Calculations on hafnium replacing aluminum (HfAl) in CsCl-type NiAl (with 12.5% hafnium) with r2SCAN meta-GGA yield a lattice constant a of 2.911 angstrom, a mean dopant-site bond length (CN = 8) of 2.578 angstrom and a lattice volume change on a per-atom basis of 5.043 %.